Computed values

| compound | symmetry | system | functional | result |
|---|---|---|---|---|
| brownmillerite Sr2Fe2O5 | Pbcm | +1.6% uniaxial strain along [010] | r²SCAN | distance from oxygen to the furthest atom in its first coordination sphere 1.979 Å; average strain perpendicular to the loading direction -0.353 % |
| C22H14N2O2S | C2/c | +1.6% biaxial strain in the (100) plane | r2SCAN+D3(BJ) | distance from oxygen to the furthest atom in its first coordination sphere 1.434 Å; strain along the (100) plane normal -0.755 % |
| C6H4F8N2O6 | P-1 | -0.8% biaxial strain in the (100) plane | HSE06+D3 | distance from oxygen to the furthest atom in its first coordination sphere 1.424 Å; strain along the (100) plane normal 0.557 % |
| Ti3VO8 | Immm | -0.75% biaxial strain in the (100) plane | r²SCAN | distance from oxygen to the furthest atom in its first coordination sphere 1.984 Å; strain along the (100) plane normal 0.579 % |
| C8H8O2Te2 | P-1 | at 1.5 GPa | r2SCAN+D3(BJ) | distance from oxygen to the furthest atom in its first coordination sphere 1.248 Å; change in cell volume -9.976 % |
| C7H6ClN3O4S2 | P1 | +1% biaxial strain in the (001) plane | HSE06+D3 | distance from oxygen to the furthest atom in its first coordination sphere 1.425 Å |
| C6H8O4 | P1 | +2.4% biaxial strain in the (010) plane | HSE06+D3 | distance from oxygen to the furthest atom in its first coordination sphere 1.435 Å |
| Ca2Al2O5 | Ima2 | - | HSE06 | distance from oxygen to the furthest atom in its first coordination sphere 1.894 Å |
| HfO3 | Cmcm | +1% biaxial strain in the (010) plane | r2SCAN+D3(BJ) | distance from oxygen to the furthest atom in its first coordination sphere 2.185 Å; strain along the (010) plane normal -0.844 % |
| C20H17ClN2O4 | P1 | - | rVV10 | distance from oxygen to the furthest atom in its first coordination sphere 1.501 Å |
| H-type La2Si2O7 | P-1 | +1.6% uniaxial strain along [010] | r²SCAN | distance from oxygen to the furthest atom in its first coordination sphere 1.671 Å; average strain perpendicular to the loading direction -0.237 % |
| Ba2HfOS3 | Immm | +0.5% biaxial strain in the (001) plane | HSE06 | distance from oxygen to the furthest atom in its first coordination sphere 2.068 Å; strain along the (001) plane normal -0.272 % |
| Ba2SrWO6 | C2/m | +1.5% biaxial strain in the (010) plane | HSE06 | distance from oxygen to the furthest atom in its first coordination sphere 1.937 Å; strain along the (010) plane normal -1.259 % |
| Cu2InAlO4 | P2/m | -1% biaxial strain in the (100) plane | r²SCAN | distance from oxygen to the furthest atom in its first coordination sphere 2.189 Å; strain along the (100) plane normal 1.043 % |
| C10H9NO2 | P21 | - | r2SCAN+D3(BJ) | distance from oxygen to the furthest atom in its first coordination sphere 1.215 Å |
| HfTa2VO8 | C222 | at 12 GPa | r²SCAN | distance from oxygen to the furthest atom in its first coordination sphere 2.122 Å; change in cell volume -7.070 % |
| Ba2Ru3O8 | C2/m | -3.6% biaxial strain in the (001) plane | r²SCAN | distance from oxygen to the furthest atom in its first coordination sphere 2.101 Å; strain along the (001) plane normal 4.267 % |
| C3H6O | P21/c | at 6 GPa | r2SCAN+D3(BJ) | distance from oxygen to the furthest atom in its first coordination sphere 1.218 Å; change in cell volume -22.35 % |
| alpha-lead dioxide | Pbcn | -1.6% uniaxial strain along [001] | r²SCAN | distance from oxygen to the furthest atom in its first coordination sphere 2.251 Å; average strain perpendicular to the loading direction 0.507 % |
| Sr3MoO6 | P21/c | at 2 GPa | r²SCAN | distance from oxygen to the furthest atom in its first coordination sphere 1.939 Å; change in cell volume -1.633 % |
| LiMgFeO3 | Imm2 | - | r²SCAN | distance from oxygen to the furthest atom in its first coordination sphere 2.232 Å |
| Ge2N2O | Cmc21 | - | HSE06 | distance from oxygen to the furthest atom in its first coordination sphere 1.751 Å |
| bismuth indate | Pna21 | - | r²SCAN | distance from oxygen to the furthest atom in its first coordination sphere 2.527 Å |
| CH6N3O4Re | P-1 | at 4 GPa | r2SCAN+D3(BJ) | distance from oxygen to the furthest atom in its first coordination sphere 2.099 Å; change in cell volume -12.21 % |
| Sr2FeCuO4 | C2/m | at 1.5 GPa | HSE06 | distance from oxygen to the furthest atom in its first coordination sphere 1.868 Å; change in cell volume -2.505 % |
| hafnium germanate | I41/a | +2.25% shear strain between [110] and [001] | HSE06 | distance from oxygen to the furthest atom in its first coordination sphere 1.767 Å |
| YScO4 | Cm | -0.5% biaxial strain in the (001) plane | HSE06 | distance from oxygen to the furthest atom in its first coordination sphere 2.289 Å; strain along the (001) plane normal 0.500 % |
| MnC18N5H16O4 | P-1 | +3% uniaxial strain along [001] | r2SCAN+rVV10 | distance from oxygen to the furthest atom in its first coordination sphere 1.462 Å |
| CH3N3O2Se | P-1 | at 8 GPa | r2SCAN+D3(BJ) | distance from oxygen to the furthest atom in its first coordination sphere 1.606 Å; change in cell volume -20.89 % |
| C6H12N2O8 | P-1 | - | HSE06+D3 | distance from oxygen to the furthest atom in its first coordination sphere 1.254 Å |
| thionyl chloride | P21/c | at 1 GPa | HSE06+D3 | distance from oxygen to the furthest atom in its first coordination sphere 1.430 Å; change in cell volume -12.42 % |
| dicalcium ruthenate | Cmce | at 12 GPa | r²SCAN | distance from oxygen to the furthest atom in its first coordination sphere 2.214 Å; change in cell volume -6.471 % |